Ni2AgSn4(0001) in #166, 8.8-Å-thick slab; PBEsol+DMFT; largest lasting moment of a d shell in the paramagnet: 0.074 μB; largest instantaneous moment of a d shell: 0.964 μB; mass enhancement of the quasiparticles: 1.152
ordered RhNiAs0.5P0.5 in #99, neutral V_As defect, 24-atom host supercell; PBEsol+DMFT; largest lasting moment of a d shell in the paramagnet: 0.121 μB; largest instantaneous moment of a d shell: 1.193 μB
Zr3IrNi2Zn3 in #189; PBEsol+DMFT; largest lasting moment of a d shell in the paramagnet: 0.050 μB; largest instantaneous moment of a d shell: 1.024 μB; mass enhancement of the quasiparticles: 1.050
HfCo4Al3 in #123; PBEsol+DMFT; largest lasting moment of a d shell in the paramagnet: 0.238 μB; largest instantaneous moment of a d shell: 1.369 μB
NiGeP3 in #9; PBEsol+DMFT; largest lasting moment of a d shell in the paramagnet: 0.060 μB; largest instantaneous moment of a d shell: 1.014 μB
Co2Pd in #189; PBEsol+DMFT; largest lasting moment of a d shell in the paramagnet: 1.250 μB; largest instantaneous moment of a d shell: 1.774 μB; mass enhancement of the quasiparticles: 3.036
NiAu in P4/nmm, (101) surface, 10.4 Å film; PBEsol+DMFT; largest lasting moment of a d shell in the paramagnet: 0.793 μB; largest instantaneous moment of a d shell: 1.039 μB; mass enhancement of the quasiparticles: 2.935
Sc2FeAl4Ge2 in I4/mmm; PBEsol+DMFT; largest lasting moment of a d shell in the paramagnet: 0.193 μB; largest instantaneous moment of a d shell: 1.600 μB; mass enhancement of the quasiparticles: 1.103
NiO2F in #20, neutral O_i defect, 32-atom host supercell; PBEsol+DMFT; largest lasting moment of a d shell in the paramagnet: 1.541 μB; largest instantaneous moment of a d shell: 1.749 μB
Fe6Pt3PdNi2 in #123, Co_Fe defect (site 1 of 3), dopant: Co, 16.7%; PBEsol+DMFT; largest lasting moment of a d shell in the paramagnet: 2.615 μB; largest instantaneous moment of a d shell: 2.829 μB
A15 Nb3Ir; PBEsol+DMFT; largest lasting moment of a d shell in the paramagnet: 0.070 μB; largest instantaneous moment of a d shell: 1.720 μB
HfPtZn in P-62m, V substituting for Hf, 16.7% V; PBEsol+DMFT; largest lasting moment of a d shell in the paramagnet: 2.511 μB; largest instantaneous moment of a d shell: 2.946 μB
CrIr(100) in #65, 8.6-Å-thick slab; PBEsol+DMFT; largest lasting moment of a d shell in the paramagnet: 3.856 μB; largest instantaneous moment of a d shell: 4.044 μB
Ta3NbFe4Co4Ga4 in P-43m; PBEsol+DMFT; largest lasting moment of a d shell in the paramagnet: 0.553 μB; largest instantaneous moment of a d shell: 1.748 μB; mass enhancement of the quasiparticles: 1.820
TlNiGaF6 in #149, neutral O_i defect, 27-atom host supercell; PBEsol+DMFT; largest lasting moment of a d shell in the paramagnet: 1.934 μB; largest instantaneous moment of a d shell: 1.950 μB
BaPdAs(11-20) in #187, 6.5-Å-thick slab; PBEsol+DMFT; largest lasting moment of a d shell in the paramagnet: 0.044 μB; largest instantaneous moment of a d shell: 0.695 μB; mass enhancement of the quasiparticles: 1.007